First-principles data

NiAl [Pm-3m], Cl-O pair (Cl on Ni's site and O off-centre on a vacant Ni site), CsCl type structure, 108-site supercell, 5.27 Å apart, on lattice sites 4.96 Å apart, sharing no host neighbours, O beside 4 Al and 1 Ni
functional: r2SCAN
shortest O-Al distance: 1.97 Å
displacement of O off the lattice site: 1.14 Å

Al1 Ru1 [Pm3̄m], interstitial O paired with Mn substituting for Al, CsCl type structure, 108-site supercell, 1.95 Å apart, sharing no host neighbours, O beside 1 Al
functional: r2SCAN
shortest O-Al distance: 1.75 Å